Calculated properties

crystal & symmetry & case & functional & remark & defect formation energy [eV] \\
\hline
demicheleite-(Br) (BiSBr) & Pnma & neutral S-on-Br antisite, 24-atom cell, from the pure elements & DFT (LDA) & doubtful: it includes the strain energy of another functional's geometry & 2.37 \\
Nb1 S3 Se1 W1 & P3m1, trigonal & neutral vacant S site (Va_S) (site 3 of 3), 24-atom host supercell, chemical potentials taken from the elemental phases & PBE+D3(BJ) & - & 3.80 \\